Formula, Symmetry, Functional, Result
K5Mo4O14F, C2/c, r²SCAN, Bader partial charge averaged over K sites 0.89 e; Bader partial charge averaged over Mo sites 2.72 e; Bader partial charge averaged over O sites -1.04 e; Bader partial charge averaged over F sites -0.78 e
LaYMg2Ni8, R3m, r²SCAN, Bader partial charge averaged over La sites 1.12 e; Bader partial charge averaged over Y sites 1.53 e; Bader partial charge averaged over Mg sites 1.53 e; Bader partial charge averaged over Ni sites -0.71 e
Al₃PtHf₂, "R-3m, no. 166", r²SCAN, Bader partial charge averaged over Hf sites 1.19 e; Bader partial charge averaged over Pt sites -3.75 e; Bader partial charge averaged over Al sites 0.46 e
Rb2Cu2ScS4, C2/m, r²SCAN, Bader partial charge averaged over Rb sites 0.80 e; Bader partial charge averaged over Cu sites 0.54 e; Bader partial charge averaged over Sc sites 1.87 e; Bader partial charge averaged over S sites -1.14 e
Lu₆SeO₁₂, "R-3, no. 148", r²SCAN, Bader partial charge averaged over Lu sites 2.21 e; Bader partial charge averaged over Se sites 2.81 e; Bader partial charge averaged over O sites -1.34 e
CrAuS₄, "P2/m, no. 10", r²SCAN, Bader partial charge averaged over Au sites 0.44 e; Bader partial charge averaged over Cr sites 1.38 e; Bader partial charge averaged over S sites -0.46 e
β-Li3TaO4, C2/c, r²SCAN, Bader partial charge averaged over Li sites 0.90 e; Bader partial charge averaged over Ta sites 2.93 e; Bader partial charge averaged over O sites -1.41 e
Ti₂ZrGe, "Cmcm, no. 63", r²SCAN, Bader partial charge averaged over Zr sites 0.88 e; Bader partial charge averaged over Ti sites 0.61 e; Bader partial charge averaged over Ge sites -2.11 e
KYSe2, R-3m, r2SCAN+rVV10, Bader partial charge averaged over K sites 0.80 e; Bader partial charge averaged over Y sites 1.98 e; Bader partial charge averaged over Se sites -1.39 e
MoTaSe₂S₂, "P-6m2, no. 187", r2SCAN+rVV10, Bader partial charge averaged over Ta sites 1.85 e; Bader partial charge averaged over Mo sites 1.07 e; Bader partial charge averaged over Se sites -0.51 e; Bader partial charge averaged over S sites -0.95 e
CrRhAl2, Fm-3m, r²SCAN, Bader partial charge averaged over Cr sites 0.06 e; Bader partial charge averaged over Rh sites -3.29 e; Bader partial charge averaged over Al sites 1.62 e
Ir₂RuScB, "P4/mmm, no. 123", r²SCAN, Bader partial charge averaged over Sc sites 1.70 e; Bader partial charge averaged over Ru sites -0.21 e; Bader partial charge averaged over Ir sites -0.73 e; Bader partial charge averaged over B sites -0.03 e
ULiO₃, "R3c, no. 161", r2SCAN+U, Bader partial charge averaged over Li sites 0.90 e; Bader partial charge averaged over U sites 2.87 e; Bader partial charge averaged over O sites -1.26 e
Au₃Pd₃Zr₂, "R32, no. 155", r²SCAN, Bader partial charge averaged over Zr sites 1.83 e; Bader partial charge averaged over Pd sites -0.51 e; Bader partial charge averaged over Au sites -0.71 e
In₂LaSb₂, "Cmcm, no. 63", r2SCAN+rVV10, Bader partial charge averaged over La sites 1.49 e; Bader partial charge averaged over In sites 0.10 e; Bader partial charge averaged over Sb sites -0.85 e
Y8GeP3Se4, R-3m, r²SCAN, Bader partial charge averaged over Y sites 1.79 e; Bader partial charge averaged over Ge sites -2.13 e; Bader partial charge averaged over P sites -2.03 e; Bader partial charge averaged over Se sites -1.51 e
InAg₈Mg₂, "Imm2, no. 44", r²SCAN, Bader partial charge averaged over Mg sites 1.55 e; Bader partial charge averaged over Ag sites -0.44 e; Bader partial charge averaged over In sites 0.43 e
C13H14O7, C2/c, r2SCAN+rVV10, Bader partial charge averaged over C sites 0.23 e; Bader partial charge averaged over H sites 0.40 e; Bader partial charge averaged over O sites -1.23 e
C₂₄H₂₄N₄O₄Si, "P-1, no. 2", r2SCAN+rVV10, Bader partial charge averaged over N sites -1.59 e; Bader partial charge averaged over H sites 0.06 e; Bader partial charge averaged over Si sites 3.30 e; Bader partial charge averaged over C sites 0.29 e; Bader partial charge averaged over O sites -1.31 e
PaSr₂K₃O₆, "C2/m, no. 12", r²SCAN, Bader partial charge averaged over K sites 0.81 e; Bader partial charge averaged over Sr sites 1.56 e; Bader partial charge averaged over Pa sites 2.83 e; Bader partial charge averaged over O sites -1.40 e
Sn₂RhCa₈, "C2/m, no. 12", r²SCAN, Bader partial charge averaged over Ca sites 1.19 e; Bader partial charge averaged over Rh sites -4.05 e; Bader partial charge averaged over Sn sites -2.74 e
Ru₄Sr₁₁O₂₄, "I4₁/a, no. 88", r²SCAN, Bader partial charge averaged over Sr sites 1.63 e; Bader partial charge averaged over Ru sites 2.31 e; Bader partial charge averaged over O sites -1.13 e
Ga₂TiSc, "P4/mmm, no. 123", r²SCAN, Bader partial charge averaged over Sc sites 1.33 e; Bader partial charge averaged over Ti sites 0.91 e; Bader partial charge averaged over Ga sites -1.12 e
Ga₂RaSb₂O₇, "R32, no. 155", r²SCAN, Bader partial charge averaged over Ra sites 1.74 e; Bader partial charge averaged over Ga sites 1.94 e; Bader partial charge averaged over Sb sites 1.86 e; Bader partial charge averaged over O sites -1.33 e
Ti3V2Ga3, P63/mcm, r²SCAN, Bader partial charge averaged over Ti sites 1.08 e; Bader partial charge averaged over V sites 0.64 e; Bader partial charge averaged over Ga sites -1.51 e
C₁₀H₅FN₂, "P-1, no. 2", r2SCAN+rVV10, Bader partial charge averaged over C sites 0.26 e; Bader partial charge averaged over H sites 0.12 e; Bader partial charge averaged over N sites -1.26 e; Bader partial charge averaged over F sites -0.68 e
Ni₂Y₃B₂N₃, "I4/mmm, no. 139", r²SCAN, Bader partial charge averaged over Y sites 1.93 e; Bader partial charge averaged over Ni sites -0.20 e; Bader partial charge averaged over B sites 0.44 e; Bader partial charge averaged over N sites -2.09 e
Sn₂In₆Mg₃, "P1, no. 1", r²SCAN, Bader partial charge averaged over Mg sites 1.43 e; Bader partial charge averaged over In sites -0.50 e; Bader partial charge averaged over Sn sites -0.65 e
Rb₂PtO₆H₆, "R-3, no. 148", r²SCAN, Bader partial charge averaged over Rb sites 0.87 e; Bader partial charge averaged over Pt sites 1.64 e; Bader partial charge averaged over O sites -1.14 e; Bader partial charge averaged over H sites 0.57 e
CrMo₂Ti, "F-43m, no. 216", r²SCAN, Bader partial charge averaged over Ti sites 1.16 e; Bader partial charge averaged over Mo sites -0.56 e; Bader partial charge averaged over Cr sites -0.04 e
Sb₂SeSI₂, "Pm, no. 6", r2SCAN+rVV10, Bader partial charge averaged over Sb sites 1.11 e; Bader partial charge averaged over Se sites -0.58 e; Bader partial charge averaged over S sites -0.80 e; Bader partial charge averaged over I sites -0.42 e
Sn₆NiY₂, "Cmmm, no. 65", r²SCAN, Bader partial charge averaged over Y sites 1.55 e; Bader partial charge averaged over Ni sites -0.53 e; Bader partial charge averaged over Sn sites -0.43 e